DFT results

F3 O3 P1 Te1 (Cc, No. 9) by r²SCAN -> mean atomic volume 18 Å³ per atom
Cs1 F12 Ni3 (P$\bar{3}$, No. 147), element: Ni by PBEsol+U+V -> mean Hubbard parameter U from linear-response calculations 8.42 eV, metal–ligand Hubbard ⟨V⟩ (LR) 1.28 eV, d character of the VBM (PBEsol+U+V) 1 %
Ca1 Cs1 Sb1 Se4 (P2$_1$, No. 4) by r²SCAN -> ρ$_{calc}$ 4.18 g cm⁻³, energy relative to the most stable decomposition products 38 meV/atom, atomization energy per atom 3.32 eV per atom
Na5AuSb2 (R-3m) by r²SCAN -> ρ$_{calc}$ 4.22 g cm⁻³, energy relative to the most stable decomposition products 8 meV/atom, atomization energy per atom 2.29 eV per atom